Simulation summary

| Crystal | Symmetry | System | Theory | Remark | Result |
|---|---|---|---|---|---|
| the gas-phase dissociative electron attachment e⁻ + WOS → WO + S⁻ | - | - | ωB97M-V//ωB97X-D3(BJ) | not checked against measurements; a ground state's spin is unsure; spin-contaminated | thermochemical threshold energy at 0 K 2.50 eV |
| otherwise Cl-passivated Si(001)-2×1 surface | - | reaction GeH4(g) → GeH3* + H* (dissociative adsorption) at the two atoms of one dimer (bare Si and bare Si), lateral cell area of 2.36 nm² | HSE06-D3(BJ)//r²SCAN+rVV10 with a CCSD(T) cluster correction | not checked against measurements | adsorption energy before reaction (negative if bound) -0.56 eV; reaction energy (from the separated reactants to the product) -2.57 eV |
| α-cristobalite SiO2(101) slab with single (Q3) silanols at a coverage of 4.9 nm⁻² | - | surface O atom (bonded to Si, and to Hf of the adsorbate; 0.4 Å below the adsorbate-free surface's top heavy atom) beside the adsorbed product of the step Hf-O-H* + TiCl4 → Hf-O-TiCl3* + HCl (earlier: HfCl4 binds at O-H and loses Cl as HCl, then H2O replaces the grafted group's Cl with OH, releasing HCl (three times)), surface concentration Γ = 0.61 nm⁻² | r²SCAN+rVV10 | the product may have lower forms | bond length O-Si 1.62 Å; bond length O-Hf (to the adsorbate) 1.92 Å |
| CoSi2 | Fm-3m | free-standing (111) slab, 1.23 nm thick,, 12 atomic layers, Si termination top and bottom, bulk-truncated d12(Si–Co) = 0.77 Å, ordered N adatoms (8.2 nm⁻²) on the top face only, 300 K, I ∥ [10-1], site-projected within atomic spheres | DFT (r2SCAN) | the adsorbed layer is unstable against desorbing as molecules | share of the ballistic conductance (on the adsorbed N) 4.8 %; share of the ballistic conductance (layer 1 from the top, Si) 2.7 %; share of the ballistic conductance (layer 2 from the top, Co) 14.4 %; share of the ballistic conductance (layer 3 from the top, Si) 2.2 %; share of the ballistic conductance (layer 4 from the top, Si) 2.0 %; share of the ballistic conductance (layer 5 from the top, Co) 16.3 % |
| gaseous AsO2H | - | name: hydridodioxoarsenic | binary-encounter-Bethe (BEB) theory on Hartree-Fock orbitals with an ωB97M-V threshold | not checked against measurements | peak total electron-impact ionization cross section 5.94 Å²; electron energy at the peak of the ionization cross section 89 eV |
| an N dangling bond (backed by three Ga) near the interface of HfO2 on GaN(0001) | - | 1.1 Å into the GaN from interface 2, the N face, (000-1), of GaN against HfO2, total charge +1, reaction: among the atoms of N-H + H on an anion, a step that breaks N-H, Hf-O, O-H and Hf-H and forms N-Hf, N-H, O-Hf, O-H and Hf-O | DFT (r2SCAN) | one path at one site in one model; may include a change elsewhere in the stack; the H2 is bound to the site; the path dips below its start; not checked against measurements | energy of the initial state relative to the neutral dangling bond alone, H2 in the gas and a hole at the valence edge of GaN -3.10 eV |
| gaseous (tert-butyl)tris(dimethylamido)tin (Sn(tBu)(NMe2)3) | - | Sn atom (bonded to 3 N and C), in the isolated-molecule limit | RPBE ΔSCF on r²SCAN+rVV10 geometries | - | core-level Sn 3d5/2 binding-energy shift (relative to Sn bonded to 4 C in gaseous SnMe4) -0.03 eV |
| polar Pca2₁ ZrO2 with cation-site fractions of 12.5% Al and 12.5% Ta | - | stress-free, Zr24Al4Ta4O64 SQS supercell, one configuration | r²SCAN+rVV10 | - | volume per cation site 33.25 Å³; mean polar displacement of the anions from their fluorite sites 0.209 Å |